Simulation summary

Formula & System & Theory & Remark & Result \\
\hline
clean Mo(110) & band of the antisymmetric N-H stretch of NH2 bonded to two Mo (one mode per cell) at the reacting site before the step NH2* → NH* + H* (earlier: NH2 is adsorbed alone), simulation cell of 1.1 nm² & rev-vdW-DF2 & - & average length of the bonds undergoing the stretching vibration 1.026 Å \\
OH-terminated α-cristobalite SiO2(101) with 4.9 single Si-OH groups per nm² & band of the C-H stretch of CH3 bonded to N (one mode per cell) at the reacting site after the step O-H* + HfCp(NMe2)3 → O-Hf(NMe2)3* + CpH, simulation cell of 1.6 nm² & r2SCAN+rVV10 & the product may have lower forms & average length of the bonds undergoing the stretching vibration 1.089 Å; longitudinal Cartesian force constant between the bonded atoms 30.6 eV/Å² \\
Si(100)-2×1 saturated with one NH2 and one H per dimer (NH2 groups aligned on one side of the row) & band of the Si-N stretch of NH bonded to Mo and Si (mixed with the Mo-N stretch of NH bonded to Mo and Si; the higher in wavenumber of 2 such; one mode per cell) at the reacting site after the step N-H* + MoO2Cl2 → N-MoO2Cl* + HCl, simulation cell of 1.2 nm² & PBEsol & the product may have lower forms & average length of the bonds undergoing the stretching vibration 1.779 Å \\
hydroxyl-terminated monoclinic HfO2(-111) with 2.3 terminal and 2.3 bridged OH per nm² & band of the Hf-O stretch of OH bonded to two Hf (mixed with the bend of OH bonded to two Hf; the higher in wavenumber of 2 such; one mode per cell) at the reacting site after the step O-H* + HfCl4 → O-HfCl3* + HCl, simulation cell of 1.3 nm² & PBEsol & the product may have lower forms & average length of the bonds undergoing the stretching vibration 2.046 Å \\
amorphous InGaZnO4 surface with 6.9 OH groups per nm² & band of the Hf-Cl stretch of Cl bonded to Hf (mixed with the motion of the slab's own bonds; one mode per cell) at the reacting site before the step O-HfCl3* + H2O → O-HfCl2(OH)* + HCl (earlier: HfCl4 binds at O-H and loses Cl as HCl), simulation cell of 1.2 nm² & r2SCAN+rVV10 & one small patch, and a learned potential made the glass; other bonds also changed, which the equation doesn't show & average length of the bonds undergoing the stretching vibration 2.322 Å; longitudinal Cartesian force constant between the bonded atoms 15.6 eV/Å² \\
amorphous Si3N4 at surface coverages of 4.3 nm⁻² for NH2 and 4.3 nm⁻² for NH & band of the antisymmetric Hf-Cl stretch of Cl bonded to Hf (mixed with the Hf-N stretch of NH2 bonded to Hf and Si; one mode per cell) at the reacting site after the step N-H* + HfCl4 → N-HfCl3* + HCl, simulation cell of 1.2 nm² & rev-vdW-DF2 & one small patch, and a learned potential made the glass; the product may have lower forms & average length of the bonds undergoing the stretching vibration 2.349 Å \\
hydroxylated (0001) surface of α-Al2O3 at a bridging OH coverage of 15.3 nm⁻² & band of the Mo-F stretch of F bonded to Mo (mixed with the Al-O stretch of OH bonded to two Al; one mode per cell) at the reacting site before the step O-H* + (O)2MoF4* → (O)3MoF3* + HF (earlier: MoF6 binds at O-H and loses F as HF, then the grafted group loses F as HF to another O-H), simulation cell of 1.4 nm² & PBEsol & - & average length of the bonds undergoing the stretching vibration 1.910 Å \\